Task: estimate the r2SCAN result for a Zn atom (bonded to 4 O; 3.88 Å from the defect) at an O vacancy (charge 0; the missing O was bonded to 1 Ga and 2 Zn; nearest metals Ga at 1.5 Å, Zn at 1.5 Å, Zn at 1.8 Å, Ga at 3.1 Å and Zn at 3.2 Å) in amorphous Ga-Zn-O with Ga:Zn = 1:5 (remark: such values missed their lab check; a learned potential made the glass).
Answer: quadrupole coupling C_Q of ⁶⁷Zn 25.2 MHz and field-gradient asymmetry η 0.86

Task: estimate the r2SCAN result for a Zn atom (bonded to 4 O; to 5 O without the defect; 3.11 Å from the defect) at interstitial H (charge +1; as a hydroxyl; nearest metals Zn at 2.4 Å, Zn at 2.4 Å, Zn at 2.6 Å, Zn at 2.6 Å and In at 2.7 Å) in amorphous In-Zn-O with In:Zn = 1:5 (remark: such values missed their lab check; a learned potential made the glass).
Answer: quadrupole coupling C_Q of ⁶⁷Zn -19.5 MHz and field-gradient asymmetry η 0.69

Task: estimate the r2SCAN result for a Zn atom (with a share of the trapped electrons; neighbours O at 1.96, 2.03 and 2.06 Å; nearest metal Zn at 2.40 Å; 1.92 Å from the defect) at an O vacancy holding one H (charge -1; as H on metal; the missing O was bonded to 1 Ga and 3 Zn; nearest metals Zn at 1.8 Å, Zn at 1.9 Å, Zn at 1.9 Å, Ga at 2.3 Å and Zn at 3.2 Å) in amorphous Ga-Zn-O with Ga:Zn = 1:2 (remark: such values missed their lab check; a learned potential made the glass; metals trap two of the electrons, and in HSE06 such forms are almost never as stable as charge +1).
Answer: quadrupole coupling C_Q of ⁶⁷Zn -18.0 MHz and field-gradient asymmetry η 0.76